When the reaction SiMe3(NMe2) → SiMe3* + NMe2* (SiMe3(NMe2) = (dimethylamino)trimethylsilane) on bare Ru(10-10) (0.92 nm² cell, gas at 10 Pa) is calculated with transition-state theory on r²SCAN+rVV10 (remark: this method missed its lab check on sticking probabilities; r2SCAN+rVV10's magnetism here may be an artefact; with estimated vibrations), the log10(A / s⁻¹) for the reaction from the adsorbed state at 250 °C is 12.7 and the log10 of the surface reaction rate constant relative to the adsorbed state, k in s⁻¹, T = 250 °C is 2.5.